First-principles data

| crystal | system | method | remark | spin density integrated over the atom's Voronoi cell [electrons] | net s-electron spin within the atom's projector augmented-wave sphere [electrons] | site-projected net spin of p character (PAW sphere) [electrons] | atomic d spin population ρd (PAW sphere) [electrons] |
|---|---|---|---|---|---|---|---|
| Si | Pd on a lattice site, charge -1, spin 1/2, about C1 symmetry, nucleus: Si with 4 Si at 2.34 to 2.36 Å, 3.88 Å from the atom with the most spin | hybrid DFT (HSE06) | not the lowest state that a search found; the ground state is unsure | 0.042 | 0.003 | 0.009 | 0.003 |